First-principles data

the CuCl⁻ + PF3⁺ ion-pair channel of gas-phase CuCl(PF3) under electron impact was studied in CCSD(T)//ωB97X-D3(BJ) (remark: not checked against measurements), where its thermochemical threshold Eth(0 K) equals 11.75 eV.

Within RPBE ΔSCF on r²SCAN+rVV10 geometries, a surface Ta atom (bonded to 10 Ta, and to Cl and Hf of the adsorbate; 0.1 Å below the adsorbate-free surface's top heavy atom; one of 2 alike) beside intact adsorbed HfCl4 on bare Ta(110) slab (coverage 0.81 per nm²) (remark: its lab check passed, but had no case like this; partly dissociated, with a bond stretched by over 18%) is found to have a Ta 4f7/2 BE (vs. EF, one-point calibration to experiment) of 21.69 eV and a Ta 4f7/2 core-level shift with respect to the substrate line of 0.12 eV.

the aqueous cleavage of the Si-O bond of Si(OH)3-OGe(OH)3 (a cluster model of SiGe's oxide) by HF with H3PO4 (3 further explicit waters, etchant at 1 mol/L, its parts already together, associative path) was studied in r²SCAN-D4/SMD//B3LYP-D4 (remark: this method missed its lab check), where its Gibbs energy ΔG of the post-reactive complex relative to the reactants at infinite separation (25 °C) equals -17.6 kJ/mol.

An ordered monolayer of the carboxylic acid C9H18O2 (R-COOH → RCOO* + ½ H2, R = octyl) on bare (001) facet of the β polymorph of Mo2N (3.69 molecules per nm², 2 per cell) was studied in rev-vdW-DF2 (remark: this kind of calculation missed its lab check; r2SCAN+rVV10's magnetism here may be an artefact; such changes were mostly too negative), where its work function change upon coating equals -0.90 eV.

Within ωB97M-V/C-PCM//B3LYP-D4 with no outer waters and a literature proton hydration energy, the aqueous half-reaction [Ce(C6H5O7)(H2O)5]⁺ + H2O + e⁻ ⇌ [Ce(C6H5O7)(H2O)6] (ligand, in any protonation state: citrate) (remark: the same calculation in ωB97M-V/SMD missed its lab check) is found to have a standard half-cell reduction potential versus SHE of 1.66 V.

Within HSE06 ΔSCF on r²SCAN+rVV10 geometries, a surface Al atom (bonded to H and 3 N; 0.1 Å below the adsorbate-free surface's top heavy atom) beside intact adsorbed SiH3(NMe2) on bare AlN(10-10) surface (coverage 1.08 per nm²) (remark: its lab check passed, but had no case like this; at best metastable, as a reacted form is lower) is found to have an Al 2p3/2 core-level shift with respect to the substrate line of -0.11 eV.

Within r²SCAN ΔSCF, the Li-Si pair (Li_Ga–Si_Ga) in gallium nitride (charge -1, atom: Si with 4 N at 1.72 to 1.80 Å, part of the defect) (remark: such values missed their lab check; the frozen core may make Si's shifts 10 to 20% too large) is found to have a Si 2p core-level binding energy shift relative to substitutional Si on the Ga site in charge state +1 of -1.01 eV, an initial-state contribution to the Si 2p core-level shift relative to substitutional Si on the Ga site in charge state +1 of -1.03 eV and a final-state contribution to the Si 2p core-level shift relative to Si on the Ga site in charge state +1 of 0.02 eV.

Within r²SCAN+rVV10, the reaction P=O + H2 → P(H)-OH of one molecule with one P=O bond in BPSG dielectric containing three boron and two phosphorus atoms per 14 silicon atoms (represented by Si28B6P4O75) (at one 1.45 Å bond picked for a low product, with the attacked P bonded to 4 O, and the double bond's O to 1 P) (remark: the glass is a bond-switching model; other bonds change too) is found to have a zero-point energy correction to the transition-state energy relative to the free gas and the empty glass of 0.14 eV.

A Pb substitutional on C in 3C-silicon carbide (charge +3, 3 unpaired electrons) was studied in HSE06 (partly with r²SCAN force constants) + T-matrix (remark: not checked against measurements; the defect's scattering is probably a little low; a charged defect's resonance can depend on the cell's size; leaves out scattering by the defect's spin or reorientation; from a small supercell, whose images affect the defect strongly), where its first (lowest) phonon-scattering resonance frequency, from phase shifts, whether sharp or broad equals 2.4 THz.

C on Si's site next to interstitial K in α-quartz SiO2 in P3221 (charge 0, spin 1/2, about C1 symmetry, nucleus: Si with 4 O at 1.59 to 1.64 Å, 2.74 Å from the atom with the most spin) was studied in PBEsol on HSE06 geometries (remark: the isotropic part lacks core polarization), where its ²⁹Si isotropic hf coupling (Axx + Ayy + Azz)/3 equals -12.7 MHz and its b(²⁹Si) (A∥ = a + 2b) equals -1.80 MHz.

the gas-phase dissociative electron attachment e⁻ + Te(NEt2)(OH) → Te(OH)⁻ + NEt2 was studied in CCSD(T)//ωB97X-D3(BJ) (remark: not checked against measurements), where its thermochemical threshold Eth(0 K) equals 0.23 eV.

Within PBEsol on r²SCAN geometries, an O vacancy (2.1 Å into the amorphous Al2O3 from the electrode's outer plane; nearest its centre are O at 2.0 Å, Al at 2.1 Å and Ti at 2.3 Å) in a stack of amorphous Al2O3 sandwiched between TiN(001) electrodes with 5.2 additional O atoms/nm² (remark: atoms' shifts narrowly missed their lab check; one small model of the interface; the stack has a lower, rebuilt form) is found to have a defect-induced N 1s BE shift in the initial-state approximation (one atom, 3.2 Å from the defect center) of 0.16 eV, a defect-induced Al 2p BE shift in the initial-state approximation (one atom, 3.2 Å from the defect center) of 0.58 eV, a defect-induced O 1s BE shift without final-state effects (one atom 3.3 Å from the defect center, lower signed value of the 2 site types there) of 0.29 eV and a defect-induced initial-state O 1s binding-energy shift for one atom 3.3 Å from the defect center (higher-valued of 2 site types at that distance) of 0.40 eV.

A Zn atom (bonded to 5 O; 3.94 Å from the defect) at an O vacancy holding two H (charge +2; as one H on metal and a hydroxyl; the missing O was bonded to 4 Zn; nearest metals Zn at 1.9 Å, Zn at 2.0 Å, Zn at 2.2 Å, Zn at 2.4 Å and Zn at 2.7 Å) in In-Zn-O in the amorphous phase (In:Zn at. ratio 1:5) was studied in HSE06 on r²SCAN geometries (remark: such values missed their lab check; a learned potential made the glass), where its ⁶⁷Zn quadrupole coupling C_Q (eQV_zz/h) equals 10.6 MHz.

one F atom on free-standing monolayer h-BN with a four-atom hole (one N and its three neighbours) was studied in r²SCAN+rVV10 (remark: barely checked against measurements; a lower site may be missing), where its binding energy at the most stable site (relative to the free atom, positive if bound) equals 3.62 eV, its E_ads(½ F2) at the deepest site equals -2.78 eV and its deepest-site energy with respect to the adsorbed atom on the undefected layer equals -1.99 eV.

O_i defect in amorphous In-Zn oxide, cation ratio In:Zn = 1:2 (at a site where it rests at charge 0 as a peroxide ion, with O bonded to In at 2.18 Å, In at 2.23 Å, In at 2.32 Å, and O bonded to Zn at 2.02 Å, Zn at 2.05 Å, Zn at 2.27 Å) was studied in DD-PBE0 (remark: a learned potential made the glass; not checked against measurements, and a related check on crystals missed; a single hole may be bound too weakly; one site in one model; a lower form exists; includes a lasting rearrangement of the glass; a lower form of another sort isn't counted), where its (-1/-2) CTL below the CBM equals 1.42 eV and its (-1/-2) CTL above the VBM equals 1.19 eV.

The Si-O pair (Si_Zr–O_i) in monoclinic zirconia (charge +1, spin 1/2, about C1 symmetry, nucleus: O with 1 O at 1.32 Å, 1 Si at 1.85 Å and 1 Zr at 2.71 Å, part of the defect and with the most spin) was studied in r²SCAN on HSE06 geometries (remark: the sign means little, as η is near 1), where its oxygen-17 quadrupole coupling constant (QCC) equals 11.6 MHz.